DFT results

an NbOI2-type monolayer of TiOI2, relaxed from a polar start / r2SCAN+rVV10 (remark: this method missed its lab check) / metal off-center displacement along the metal–oxygen chain axis: 0.199 Å
1L-HfOBr₂ in the NbOI₂-type phase, relaxed from a polar start / r²SCAN (remark: the same calculation in r2SCAN+rVV10 missed its lab check; it has no polar well) / metal off-center displacement along the metal–oxygen chain axis: 0.000 Å
single-layer NbOI₂-type NbOClI in which Cl and I occupy alternate bridge sites and each short metal pair straddles a bridging Cl, relaxed from a polar start / r²SCAN (remark: the same calculation in r2SCAN+rVV10 missed its lab check) / metal off-center displacement along the metal–oxygen chain axis: 0.127 Å